DFT results

crystal & case & theory & remark & result \\
\hline
W(NtBu)2(NMe2)2 adsorbed on bare GaAs(110) & coverage 0.55 per nm², intact & r2SCAN+rVV10 & - & deformation energy of the surface 0.41 eV; deformation energy of the adsorbate 0.50 eV; interaction energy of the deformed adsorbate and surface -2.37 eV; nonlocal dispersion term of the adsorption energy -0.79 eV \\
PH3 adsorbed on chlorinated α-Al2O3(0001), with 5.1 terminal Cl and 5.1 bridging OH per nm² & coverage 0.73 per nm², intact & r2SCAN+rVV10 & - & deformation energy of the surface 0.29 eV; deformation energy of the adsorbate 0.05 eV; interaction energy of the deformed adsorbate and surface -0.77 eV; nonlocal dispersion term of the adsorption energy -0.21 eV; zero-point energy change on adsorption 0.09 eV; highest harmonic wavenumber of the adsorbate 2483 cm-1 \\
acetylacetone (enol) adsorbed on bare monoclinic ZrO2(001) & coverage 0.93 per nm², intact & r2SCAN+rVV10 & the surface is metastable, as it has a lower form; at best metastable, as a reacted form is lower in r2SCAN+rVV10; a bond of the surface opens & deformation energy of the surface 3.10 eV; deformation energy of the adsorbate 4.31 eV; interaction energy of the deformed adsorbate and surface -10.27 eV; nonlocal dispersion term of the adsorption energy -0.55 eV \\
WF$_{6}$ on an AlN(0001) slab with OH on three out of four top Al atoms and H$_{2}$O on the others & not dissociated, surface concentration 1.00E14 cm-2 & r2SCAN+rVV10 & the slab has an unscreened polarization field; the surface is metastable, as it has a lower form; a bond of the surface opens & deformation energy of the surface 3.18 eV; deformation energy of the adsorbate 3.63 eV; interaction energy of the deformed adsorbate and surface -8.62 eV; nonlocal dispersion term of the adsorption energy -0.41 eV \\
CHF$_{3}$ on a Si$_{0.5}$Ge$_{0.5}$(100) slab with Si-bound OH and Ge-bound H on each dimer, on alternating sides of the row & not dissociated, surface concentration 0.82E14 cm-2 & r2SCAN+rVV10 & one random arrangement of the alloy & deformation energy of the surface 0.02 eV; deformation energy of the adsorbate 0.01 eV; interaction energy of the deformed adsorbate and surface -0.40 eV; nonlocal dispersion term of the adsorption energy -0.17 eV; zero-point energy change on adsorption 0.02 eV; highest harmonic wavenumber of the adsorbate 3159 cm-1 \\
acetylacetone (enol) adsorbed on zinc-blende ZnS(110), with one H2S for each top Zn, a third of them split into SH and H & not dissociated, surface concentration 0.82E14 cm-2 & r2SCAN+rVV10 & - & deformation energy of the surface 0.09 eV; deformation energy of the adsorbate 0.03 eV; interaction energy of the deformed adsorbate and surface -0.75 eV; nonlocal dispersion term of the adsorption energy -0.32 eV \\
HBr adsorbed on 4H-SiC(000-1), with one H on each top C atom & coverage 1.02 per nm², intact & r2SCAN+rVV10 & - & deformation energy of the surface 0.01 eV; deformation energy of the adsorbate 0.00 eV; interaction energy of the deformed adsorbate and surface -0.19 eV; nonlocal dispersion term of the adsorption energy -0.11 eV; zero-point energy change on adsorption 0.02 eV; highest harmonic wavenumber of the adsorbate 2561 cm-1 \\
SiHCl$_{3}$(ads) on clean Pt(111) & not dissociated, surface concentration 0.94E14 cm-2 & r2SCAN+rVV10 & at best metastable, as a reacted form is lower in r2SCAN+rVV10 & deformation energy of the surface 0.00 eV; deformation energy of the adsorbate 0.00 eV; interaction energy of the deformed adsorbate and surface -0.69 eV; nonlocal dispersion term of the adsorption energy -0.47 eV; zero-point energy change on adsorption 0.01 eV; highest harmonic wavenumber of the adsorbate 2298 cm-1 \\
CO2 adsorbed on bare GaN(10-10) & coverage 1.01 per nm², intact & r2SCAN+rVV10 & - & deformation energy of the surface 1.26 eV; deformation energy of the adsorbate 2.80 eV; interaction energy of the deformed adsorbate and surface -5.88 eV; nonlocal dispersion term of the adsorption energy -0.22 eV; zero-point energy change on adsorption 0.05 eV; highest harmonic wavenumber of the adsorbate 1520 cm-1 \\
NF$_{3}$ on clean β-Si$_{3}$N$_{4}$(0001) & not dissociated, surface concentration 0.67E14 cm-2 & r2SCAN+rVV10 & the surface is metastable, as it has a lower form; at best metastable, as a reacted form is lower in r2SCAN+rVV10 & deformation energy of the surface 0.07 eV; deformation energy of the adsorbate 0.08 eV; interaction energy of the deformed adsorbate and surface -0.81 eV; nonlocal dispersion term of the adsorption energy -0.20 eV; zero-point energy change on adsorption 0.06 eV; highest harmonic wavenumber of the adsorbate 1092 cm-1 \\
trisilylamine adsorbed on chlorinated rutile TiO2(110), with 2.6 terminal Cl and 2.6 bridging Cl per nm² & not dissociated, surface concentration 0.87E14 cm-2 & r2SCAN+rVV10 & at best metastable, as a reacted form is lower in r2SCAN+rVV10 & deformation energy of the surface 0.14 eV; deformation energy of the adsorbate 0.11 eV; interaction energy of the deformed adsorbate and surface -1.19 eV; nonlocal dispersion term of the adsorption energy -0.54 eV \\
SiH3(NMe2) adsorbed on bare monoclinic WO3(001) & not dissociated, surface concentration 0.92E14 cm-2 & r2SCAN+rVV10 & at best metastable, as a reacted form is lower in r2SCAN+rVV10 & deformation energy of the surface 0.38 eV; deformation energy of the adsorbate 0.33 eV; interaction energy of the deformed adsorbate and surface -1.63 eV; nonlocal dispersion term of the adsorption energy -0.50 eV \\